PBEsol+D3(BJ) predicts that HgZn3S4 (Cm) has a theoretical direct band gap of 1.188 eV.

HSE06@PBE predicts that a two-dimensional (2D) nanosheet of HfSn3Se8 (P-3m1, trigonal) (2L) has a theoretical direct band gap of 0.881 eV.

vdW-DF-cx gives a two-dimensional (2D) nanosheet of Sb2Se3 (Pnma, orthorhombic) (2L) a theoretical direct band gap of 0.931 eV. In experiments on bulk Sb2Se3 (orthorhombic, Pnma), the smallest direct gap is 1.17 eV (298 K).

HSE06@PBE predicts that a two-dimensional (2D) nanosheet of ZrSn2S6 (C2/m, monoclinic) (1L nanosheet) has a theoretical direct band gap of 2.430 eV.